DFT results

gaseous InMe2(NiPr2), name: (diisopropylamido)dimethylindium; binary-encounter-Bethe (BEB) theory on Hartree-Fock orbitals with an ωB97M-V threshold (remark: not checked against measurements); maximum total electron-impact ionization cross section: 28.5 Å²; electron energy at which the ionization cross section peaks: 76 eV
hydrogenated amorphous silicon (a-Si:H) containing 10% hydrogen (H12Si108 supercell), reaction Si-Si + H2 → Si-H + H-Si of one molecule with one Si-Si bond, at one 2.34 Å bond picked for a low transition state, with the attacked Si bonded to 4 Si, and the leaving Si to 4 Si at angles of 93°, 104° and 139° to the bond; rev-vdW-DF2 on r²SCAN+rVV10 geometries (remark: barely checked against measurements; a learned potential made the glass; other bonds change too; probably about 0.2 eV too low, to judge by coupled cluster on molecules; the highest of 3 saddles); E_TS − E(lowest state of the molecule beside the bond): 0.70 eV
surface reaction AlH3(N(CH3)3)(ads) → AlH3(ads) + N(CH3)3(ads) on Ir(111); optB88-vdW//rev-vdW-DF2 (remark: the same calculation in rev-vdW-DF2 missed its lab check; it probably has a faster way to split; only an estimate, as no saddle converged); activation energy from the adsorbed reactant: 1.77 eV; TS energy vs. gas-phase reactant: -2.50 eV
the aqueous cleavage of the Ge-H bond of GeH(SiH3)(OH)-H (a cluster model of SiGe) by F⁻, 3 further explicit waters, etchant at 1 mol/L, associative path; r²SCAN-D4/SMD//B3LYP-D4 (remark: this method missed its lab check; no saddle was found, so a constrained structure stands in for it); Gibbs free energy of the first transition state (Ge-F bond formation) relative to the separated reactants at 25 °C: 63.5 kJ/mol; ΔG of TS2 vs. separated reactants (Ge–H cleavage, 25 °C): 136.5 kJ/mol
SiClF3* ⟶ SiF3* + Cl* at the Si-terminated (011) facet of RhSi (MnP structure type, lattice constants b < a < c); rev-vdW-DF2; length of the breaking Si-Cl bond in the transition state: 2.21 Å; magnitude of the imaginary vibrational wavenumber at the saddle point, slab kept rigid: 108 1/cm; net QTAIM charge on the adsorbate in the transition state: -0.34 e; zero-point energy contribution to the forward activation barrier: -0.03 eV
Te-doped 4H-SiC (P6₃mc, 1.0×10²¹ cm⁻³, 2.08% of Si sites substituted), periodic array of neutral dopants, site beside 4 C (hexagonal), at the undoped r2SCAN lattice, site symmetry 3m, no spin-orbit coupling; LAK on r²SCAN geometries (remark: not checked against measurements; another form is close in energy, and other methods may prefer it); calculated mean energy of the Te p level in the gap (above the valence band edge): 2.02 eV; calculated bottom of the Te p level in the gap (above the valence band edge): 1.76 eV; calculated top of the Te p level in the gap (above the valence band edge): 2.09 eV; filling fraction of the gap level with Te p character: 100 %; share on Te of the Te p level in the gap: 33 %
clean (110)-oriented NiAl surface, C atom (bonded to H and 2 O, and to Ni of the surface) of intact adsorbed HCOOH, coverage 1.08 per nm²; PBEsol ΔSCF on r²SCAN+rVV10 geometries (remark: not checked against measurements); C 1s binding energy shift vs. gaseous HCOOH (reference C bonded to H and 2 O) after adding the work function of the surface without the adsorbate: -4.54 eV
amorphous Ga-Zn oxide (Ga:Zn = 1:1), Zn atom (bonded to 4 O at 1.90 to 2.08 Å), defect-free, quenched sample 2; r2SCAN meta-GGA (remark: such values missed their lab check; a learned potential made the glass; the sign means little, as η is near 1); ⁶⁷Zn quadrupole coupling C_Q (eQV_zz/h): -23.9 MHz; η (EFG): 0.93
RhAl (Pm-3m), Cl trapped at a vacancy of Rh, Cl next to 8 Al and 5 Rh; r²SCAN+rVV10 on rescaled r²SCAN geometries (remark: not checked against measurements; the small cell strains the interstitial, raising its energy); binding energy E_b between the vacancy and the Cl interstitial (zero-point vibrations omitted, positive if binding is favourable): 4.49 eV; vacancy trap binding energy for the chlorine interstitial (attraction positive, r2SCAN ZPVE included): 4.53 eV
monoclinic ZrO2, substitutional As impurity at the Zr site (As_Zr), charge -1, no free-carrier scattering, 1e20 defects/cm³, averaged over directions; HSE06 (partly with r²SCAN force constants) + T-matrix and Boltzmann transport (remark: the same calculation in r2SCAN missed its lab check on dopants that give free carriers; the defect's scattering is probably a little low; the host's anharmonic force constants fit less well than usual); phonon thermal conductivity k_ph at room temperature for a Casimir length of 20 nm: 4.72 W/m·K; phonon thermal conductivity k_ph at room temperature for a Casimir length of 100 nm: 6.93 W/m·K; phonon thermal conductivity k_ph at room temperature for a Casimir length of 1000 nm: 9.25 W/m·K
H2 on the 2×1 reconstructed Si(100) surface terminated by one Cl per dimer atom, coverage 0.85 per nm², intact; RPBE-D3//r²SCAN+rVV10 (remark: not checked against measurements); electronic adsorption energy ΔE_ads, exothermic negative: -0.06 eV
one F atom replacing one O atom in a-InGaZnO4 at a reduced density of 5.24 g/cm³; HSE06 (relaxed in HSE06) (remark: a learned potential made the glass; not checked against measurements); standard deviation across sites of the reaction energy ΔE for V_O (q = 0) + ½F2 → filled vacancy (q = +1) at E_F = E_CBM: 0.41 eV; standard deviation across sites of the reaction energy ΔE for V_O (q = +2) + ½F2 → filled vacancy (q = +1) at E_F = E_CBM: 0.58 eV
polar orthorhombic HfO2 (Pca21, orthorhombic), substitutional Si impurity at the Hf site adjacent to a substitutional C impurity at the O site (Si_Hf–C_O), in its lowest form at each charge; HSE06 hybrid DFT (remark: its two charges lie on unlike sites or axes; not checked against measurements); (+1/+2) CTL above the VBM: 3.22 eV; shift per unit pressure of the (+2/+1) defect level measured from the valence band edge, E_T − E_V: -11 meV/GPa; pressure coefficient of the (+2/+1) transition level relative to the conduction band, as depth below the CBM: 20 meV/GPa
amorphous In-Ga-Zn oxide (In:Ga:Zn = 4:1:1), In atom (bonded to 5 O; 3.80 Å from the defect) at an O vacancy (charge 0; the missing O was bonded to 1 In, 1 Ga and 2 Zn; nearest metals Ga at 1.6 Å, In at 1.7 Å, Zn at 2.4 Å, Zn at 2.5 Å and Zn at 3.5 Å); r2SCAN meta-GGA (remark: not checked against measurements; a learned potential made the glass; with the core hole its sign may differ); ΔE_B(In 1s, initial state) with respect to the pristine-film In average: 0.10 eV; In 1s binding energy shift in the initial-state approximation, relative to the same atom without the defect: 0.01 eV
interstitial O atom beneath the Ru(10-10) surface, 1.4 O atoms/nm², most stable site 2.15 to 4.3 Å deep; r²SCAN+rVV10 on rescaled rev-vdW-DF2 geometries (remark: the same calculation in rev-vdW-DF2 missed its lab check on pure metals); energy change on absorbing O from H2O(g) and releasing H2(g) (negative if energetically favourable): 3.60 eV; energy relative to adsorbed O: 4.07 eV
α-quartz SiO2(0001) surface with a geminal silanol density of 9.7 nm⁻², ordered monolayer of the aminosilane C14H16F17NSi (O-H* + R-SiMe2(NMe2) → O-SiMe2R* + HNMe2, R = 1H,1H,2H,2H-perfluorodecyl), 1.95 molecules per nm², 2 per cell; rev-vdW-DF2; number of gauche dihedrals in the tail chains: 0 per cell; average number of molecule–surface bonds: 1 per molecule; avg. bond length, adsorbate Si to substrate O: 1.70 Å
gas-phase electron–GaFCl collision process yielding the GaF⁺ fragment ion, a neutral Cl atom and 2 free electrons; B2GP-PLYP-D3(BJ)//ωB97X-D3(BJ) (remark: not checked against measurements); 0 K thermochemical limit for the reaction: 12.36 eV
gaseous [GaBr3]2; PBE0-D3(BJ); μ: 0.12 D; HOMO level: -8.67 eV; calculated E_LUMO − E_HOMO: 6.05 eV; E_ZPE: 16.2 kJ/mol; absolute entropy at 298 K (standard state): 537 J/(mol K); harmonic wavenumber of the most intense infrared absorption: 269 1/cm
wurtzite BeO (P63mc, hexagonal), H interstitial adjacent to a Be vacancy (H_i–V_Be), in its lowest form at each charge; r2SCAN meta-GGA (remark: not checked against measurements); relaxation volume in charge state -1 with the Fermi level at the valence band maximum: 2.8 Å3; relaxation volume at charge -1, Fermi level at the bottom of the conduction band: -5.1 Å3; sensitivity of the defect formation energy to biaxial tensile strain in the (001) plane, charge state -1, electron chemical potential at the VBM: -111 meV/%; strain derivative of the defect formation energy for uniaxial stress along [100] (tensile strain positive), charge state -1, E_F at the VBM, minimum over defect orientations: -58 meV/%; strain coefficient of the formation energy (tension positive) for uniaxial loading along [100] with free lateral relaxation, most positive over orientations, charge -1, Fermi level at E_V: -34 meV/%
bond scission of adsorbed CH3NHCH that gives CH3NHC* and H* on rhodium (111); harmonic transition-state theory on RPBE//rev-vdW-DF2; log₁₀ of the forward rate constant k_f (s⁻¹) at 200 °C: 9.9; log₁₀ of the forward rate constant k_f (s⁻¹) at 300 °C: 10.7; log₁₀ of the forward rate constant k_f (s⁻¹) at 400 °C: 11.2; common logarithm of the rate constant of the back reaction in s⁻¹ per site, at 300 °C and unit coverages: 2.9
pair of neutral Au and Tl atoms in vacuum, lowest electronic state found, relative to the separate atoms; scalar-relativistic r²SCAN (remark: not checked against measurements); pair potential V(r) at r = 1 Å: 391.4 eV; pair potential V(r) at r = 1.1 Å: 252.0 eV
amorphous TiO2 surface bearing 4.1 OH groups per nm², reaction O-[C4H12NSi]* + Ru(EtCp)2 → O-Ru(EtCp)* + [C4H12NSi]EtCp* (Ru(EtCp)2 = bis(ethylcyclopentadienyl)ruthenium) at a full inhibitor layer of bis(dimethylamino)dimethylsilane (bound by SiMe2(NMe2)2 + H* → SiC4H12N* + C2H7N; 2.0 per nm²), less one molecule per cell,, 1.46 nm² cell; optB88-vdW//r²SCAN+rVV10 (remark: not checked against measurements; an unconfirmed saddle; one patch of a glass that a learned potential made); E_TS − E(separated reactants): 2.24 eV; activation energy from the adsorbed state: 3.51 eV
AlAs, substitutional Sn impurity at the Al site (Sn_Al); r²SCAN with HSE06 band edges (remark: a further charge may be stable; this method missed its lab check); highest stable charge state: 1 e; lowest value of q among the stable charge states: 0.00 e
PdBe12 (I4/mmm, tetragonal), r2SCAN structure; HSE06 + Boltzmann transport with a constant mean free path (remark: the same calculation in r2SCAN missed its lab check); apparent carrier concentration from the magnitude of the mean Hall coefficient at 295 K: 1.62 ×10²² cm⁻³; Hall mobility μ_H at 295 K per nanometer of mean free path: 1.75 cm²/(V s)
amorphous Al2O3 surface bearing 7.2 OH groups per nm², reaction BuCCH → C6H9* + H* (by C-H scission; BuCCH = 1-hexyne), 1.11 nm² cell, gas at 10 Pa; transition-state theory on ωB97M-V//r²SCAN+rVV10 (remark: r2SCAN+rVV10 missed its lab check on sticking probabilities; a lower path may exist; includes a surface proton's move; one patch of a glass that a learned potential made; the product can fall back, so it assumes a further step that takes 1 s; the slab has a lower form; with estimated vibrations); log10 of the site-normalized net reaction rate in s⁻¹ at 150 °C, with competing channels neglected: -13.7; log10 of the site-normalized net reaction rate in s⁻¹ at 250 °C, with competing channels neglected: -14.0; log10 of the site-normalized net reaction rate in s⁻¹ at 350 °C, with competing channels neglected: -14.2; log10 of the site-normalized net reaction rate in s⁻¹ at 450 °C, with competing channels neglected: -14.3
amorphous In-Zn oxide (In:Zn = 1:2), O atom (bonded to 1 In and 3 Zn; 3.96 Å from the defect) at interstitial H (charge +1; as a hydroxyl; nearest metals Zn at 2.3 Å, Zn at 2.4 Å, In at 2.4 Å, Zn at 2.4 Å and In at 2.8 Å); r2SCAN meta-GGA (remark: not checked against measurements; a learned potential made the glass; without the cell's charged background, about 0.2 eV higher per unit of positive charge; with the core hole its sign may differ); ΔE_B(O 1s, initial state) with respect to the pristine-film O average: 0.42 eV; O 1s binding energy shift in the initial-state approximation, relative to the same atom without the defect: 0.09 eV
Y-substituted wurtzite GaN (33.3% cation-site substitution), (0001) film at +3% biaxial strain, one quasi-random Ga32Y16N48 cell, uniform polarization reversal through the layered hexagonal structure; DFT-LDA (remark: not checked against measurements); transition-state energy for polarization switching, relative to the initial polar state: 207.2 meV per formula unit; energy difference between the reversed and initial states at fixed dopant positions: -0.3 meV per formula unit
polar Pca2₁ phase of Hf0.5Zr0.5O2 with 6.25 cat.% Y and compensating vacancies on 1.56% of O sites, (001) film at -1% biaxial strain, one quasi-random Hf15Zr15Y2O63 cell; DFT-LDA (remark: not checked against measurements); a: 5.155 Å; b-axis length: 4.962 Å; lattice parameter c: 5.079 Å
Mg solute atom at the [1-10]-axis Σ3 symmetric tilt CSL boundary on the (111) plane of bcc Mo, one solute atom per 0.69 nm²; r2SCAN meta-GGA (remark: only its sign was checked against measurements); Rice-Wang ΔW_sep per solute, most favorable free-surface site on either side of the fracture (< 0 embrittling): -1.14 eV; W_sep(segregated) − W_sep(clean), solute at the lowest-energy site on either fracture surface: -0.27 J m⁻²
gaseous PF2Cl⁻, doublet, anion of: chlorodifluorophosphine; ωB97X-D3(BJ); ZPVE: 0.138 eV
cubic BN, O interstitial (O_i), in the lowest form on its migration path; DFT (PBEsol) (remark: not checked against measurements); V_rel (q = 0): 10.1 Å3
W (Im-3m, cubic), substitutional Al atom (Al_W); r2SCAN meta-GGA (remark: not checked against measurements); impurity formation energy of Al with μ_Al = E_bulk(Al): -0.05 eV